## monoclinic ZrO2 in P21/c, Mg on Zr's site next to Si on Zr's site, charge -1, spin 1/2, about C1 symmetry, nucleus: O with 3 Zr at 2.06 to 2.18 Å, 2.51 Å from the atom with the most spin
PBEsol on HSE06 geometries results
remark: this charge is never the stable one; the sign means little, as η is near 1
quadrupole coupling eQVzz/h of ¹⁷O: -1.86 MHz

## c-In2O3, In-site Mg adjacent to In-site Hf, charge +1, spin 1/2, on the In site with 6 O at a mean 2.18 Å and the In site with 6 O at a mean 2.19 Å, about C1 symmetry, nucleus: O with 1 Mg at 2.18 Å and 2 In at 2.19 to 2.29 Å, with the most spin
HSE06 results
net p spin on the atom (in its PAW sphere): 0.634 electrons

## aqueous Ge(OH)3-OGe(OH)3 + F⁻ reaction (Ge–O cleavage, GeO2 cluster model), 2 additional explicit H₂O, etchant at 1 mol L⁻¹, associative reaction path
ωB97M-V/SMD//B3LYP-D4 results
remark: this method missed its lab check; the change with temperature is unreliable
Gibbs energy barrier at 80 °C (largest rise from the reactants or any minimum reached first): 58.1 kJ/mol
log10 of the Eyring rate per bond in s⁻¹ (80 °C, 1 mol/L of etchant): 4.3

## GaF3(01-12) surface at a six-coordinate site, reaction Ga* + F* + CH3OH(g) → Ga(OCH3)* + HF(g) at a top Ga atom (originally bonded to 6 F), 2.01 nm² slab cell
r²SCAN+rVV10 results
remark: not checked against measurements; a state may be metastable
reaction energy of the ligand's uptake: -0.22 eV

## F substituting for O at the (101) twin boundary in monoclinic HfO2, substituting on the most open O site, charge +1, one solute atom per 0.82 nm²
r²SCAN results
remark: not checked against measurements; no finite-size charge correction
segregation energy from a substitutional site in bulk HfO2 (negative if bound): 0.22 eV

## a shorted capacitor of polar (Pca21) Hf0.5Zr0.5O2 (001) between RuAl(110) electrodes, 8 cation planes thick, ordered alloy, CsCl-type RuAl strained to fit the film, abrupt single-domain model, polarization counted from cubic fluorite, with 1/2 O removed and 1/2 N added for each outermost cation at its top interface
RPBE on r²SCAN+rVV10 geometries results
remark: not checked against measurements
difference between the polarities in the two interfaces' mean electron barrier (polarized up minus down): -0.01 eV
energy difference between the polarities (polarized up minus down): 0.00 J/m²

## Sc/V co-doped tetragonal Hf0.5Zr0.5O2 (P42/nmc) with 9.38% Sc and 9.38% V on the cation sites, no applied stress, one SQS realization with cell contents Hf13Zr13Sc3V3O64
HSE06 on r²SCAN+rVV10 geometries results
remark: not checked against measurements
highest filled level relative to the polar Pca21 phase's (aligned at the anions): -0.09 eV
lowest empty level relative to the polar Pca21 phase's (aligned at the anions): 0.53 eV

## Pca2_1 Hf0.5Zr0.5O2 (011) slab in vacuum (16 cation layers), P ∥ c, alternating Hf/Zr planes, unpassivated
LDA on r²SCAN+rVV10 geometries results
remark: not checked against measurements; unsure, as the film's gap is nearly or fully closed in r2SCAN+rVV10; includes the effect of the field from its faces' net charge; it may have no barrier to the lower form; only metastable
excess energy per surface area (mean of both faces, relative to the crystal): 2.148 J/m²
energy relative to the bulk monoclinic (P21/c) phase: 357.3 meV per cation